First-principles data

When TiNiSnS3 (P21/m) is calculated with vdW-DF2, the volume is 21.4 Å³ per atom.